Calculated properties

When the reaction Si3H8(g) + H* → Si2H5* + SiH4(g) (exchange with a surface group; the molecule's Si atom gives one of its own H atoms to the leaving group, and takes the surface's) at a surface Ge atom next to Ge on H-covered Si(001)-2×1 (2.36 nm² cell) is calculated with ωB97M-V//r2SCAN+rVV10 with a CCSD(T) cluster correction (remark: not checked against measurements), the binding energy before reaction (negative if bound) is -0.62 eV, the net reaction energy including product desorption, from separated reactants to separated products is -0.63 eV, the energy change from separated reactants to products still adsorbed on the surface is -0.89 eV and the energy needed to release the adsorbed product into the gas phase is 0.26 eV. When the reaction Si-H* + HfI4 → Si-HfI3* + HI (ligand exchange on a hydrogen-ended surface) on Si(100)-(2×1), with one H on each dimer atom (1.18 nm² cell) is calculated with r2SCAN+rVV10 (remark: not checked against measurements), the binding energy before reaction (negative if bound) is -0.46 eV, the net reaction energy including product desorption, from separated reactants to separated products is 1.28 eV, the energy change from separated reactants to products still adsorbed on the surface is 0.94 eV and the energy needed to release the adsorbed product into the gas phase is 0.34 eV. When the etch step (*N)2(*NH)SiF + H2O(g) → (*N)(*NH)SiF(OH) + *NH (H2O breaking the Si-N back bond (to *N)) on (0001)-oriented β-Si₃N₄ covered by OH and NH species at respective areal densities of 6.0 and 6.0 per nm² (simulation cell of 1.50 nm²) is calculated with rev-vdW-DF2//r2SCAN+rVV10 (remark: not checked against measurements; the surface is metastable, as it has a lower form), the binding energy of the reactant to the surface (negative if bound) is -0.52 eV, the product energy minus the sum of the isolated reactant energies is 0.53 eV and the reaction energy E_rxn of product formation at the best site located, referenced to infinitely separated reactants is 0.11 eV. When the reaction O-H* + SiH2I2 → O-SiH2I* + HI (first ligand exchange) on hydroxylated (0001) surface of α-Al₂O₃ with a bridging OH density of 15.3 nm⁻² (A = 1.37 nm² per surface cell) is calculated with r2SCAN+rVV10 (remark: not checked against measurements), the binding energy before reaction (negative if bound) is -0.75 eV, the net reaction energy including product desorption, from separated reactants to separated products is -0.33 eV and the ΔE_rxn from the separated reactants to the separated products, at the most favourable site found is -0.55 eV. We ran r2SCAN+rVV10 on the etch step (*O)3Si(NH2) + HF(g) → (*O)2SiF(NH2) + *OH (HF breaking the Si-O back bond) on α-cristobalite SiO₂(101) surface with 4.9 single silanols/nm² (simulation cell of 1.63 nm²) (remark: not checked against measurements) and found that its binding energy of the reactant to the surface (negative if bound) is -0.87 eV, its product energy minus the sum of the isolated reactant energies is 0.16 eV and its reaction energy E_rxn of product formation at the best site located, referenced to infinitely separated reactants is -0.45 eV. We ran r2SCAN+rVV10 on the reaction H2S(g) → SH* + H* (dissociative adsorption) at the two atoms of one dimer (bare As and bare As) on bare GaAs (001) slab with a c(4×4)β surface reconstruction (central dimer of the block, 1.28 nm² surface cell) (remark: not checked against measurements) and found that its binding energy before reaction (negative if bound) is -0.21 eV and its reaction energy with the separated reactants as the zero of energy, to the product is 0.85 eV. We ran r2SCAN+rVV10 on the reaction GaMe3 → GaMe2* + Me* (dissociative adsorption) on unpassivated a-InGaZnO₄ surface (in-plane supercell area of 1.16 nm²) (remark: not checked against measurements; one patch of a glass that a learned potential made) and found that its initial-state adsorption energy ΔE_ads (negative if energetically favourable) is -1.74 eV, its E_rxn of the product vs. separated reactants is -2.42 eV and its reaction energy (from the separated reactants to the product, at the best site found) is -2.91 eV. We ran HSE06-D3(BJ)//r2SCAN+rVV10 on the reaction (O)2Hf(C5H5)(NMe2)* + H2O → (O)2Hf(C5H5)(OH)* + HNMe2 (co-reactant's ligand exchange; following O-H* + HfCp(NMe2)3 → O-Hf(C5H5)(NMe2)2* + HNMe2 and then O-H* + O-Hf(C5H5)(NMe2)2* → (O)2Hf(C5H5)(NMe2)* + HNMe2; the grafted Hf is bonded to three O of the surface) on hydroxylated m-HfO₂(1̄11), OH_t = 2.3 nm⁻² and OH_br = 2.3 nm⁻² (t = terminal, br = bridging) (A = 1.31 nm² per surface cell) (remark: not checked against measurements) and found that its binding energy before reaction (negative if bound) is -1.21 eV, its net reaction energy including product desorption, from separated reactants to separated products is -0.52 eV, its ΔE_rxn from the separated reactants to the separated products, at the most favourable site found is -0.63 eV, its energy change from separated reactants to products still adsorbed on the surface is -1.80 eV and its energy needed to release the adsorbed product into the gas phase is 1.27 eV. When the reaction SnH4(g) + H* → SnH3* + H2(g) (exchange with a surface group; the two bonds swap partners) at a surface Ge atom on Ge(110):H (A = 1.36 nm² per surface cell) is calculated with RPBE//r2SCAN+rVV10 (remark: not checked against measurements), the binding energy before reaction (negative if bound) is 0.09 eV and the ΔE_rxn from the separated reactants to the separated products, at the most favourable site found is -0.26 eV. When the reaction Ga(CH3)3(g) → Ga(CH3)2* + CH3* (dissociative adsorption; Ga(CH3)2 goes to the N atom and CH3 to the Ga atom) at two bonded surface atoms (bare Ga and bare N) on −3.0% biaxially strained clean GaN(101̄0) (A = 1.24 nm² per surface cell) is calculated with RPBE//r2SCAN+rVV10 (remark: not checked against measurements), the binding energy before reaction (negative if bound) is -0.24 eV and the reaction energy with the separated reactants as the zero of energy, to the product is -1.22 eV. We ran rev-vdW-DF2//r2SCAN+rVV10 on the reaction Si2H6(g) → SiH3* + SiH3* (dissociative adsorption; SiH3 goes to the C atom and SiH3 to the Si atom) at an atom of a step's edge and a top atom bonded to it (bare Si and bare C) on otherwise H-passivated 4H-SiC(0001̄) surface with bilayer-high steps (A = 2.62 nm² per surface cell) (remark: not checked against measurements) and found that its binding energy before reaction (negative if bound) is -0.54 eV and its E_rxn at the most stable site found (product vs. separated reactants) is -2.87 eV.